First-principles data

| compound | system | theory | remark | result |
|---|---|---|---|---|
| amorphous Ga-Zn-O with Ga:Zn = 2:1 | Zn atom (bonded to 4 O; to 5 O without the defect; 2.34 Å from the defect) at an O vacancy (charge 0; the missing O was bonded to 2 Ga and 1 Zn; nearest metals Ga at 1.4 Å, Ga at 1.7 Å, Zn at 2.3 Å, Ga at 3.1 Å and Ga at 3.1 Å) | LAK on r²SCAN geometries | such values missed their lab check; a learned potential made the glass | nuclear quadrupole coupling constant C_Q of ⁶⁷Zn 20.6 MHz |
| α-aluminium oxide | Mo_i center, charge +2, spin 1, about S6 symmetry, nucleus: Al with 6 O at 1.81 to 2.03 Å, 2.88 Å from the atom with the most spin, mean of 6 alike | r²SCAN on HSE06 geometries | - | ²⁷Al quadrupolar coupling constant -2.35 MHz; spin density integrated over the atom's Voronoi cell 0.004 electrons |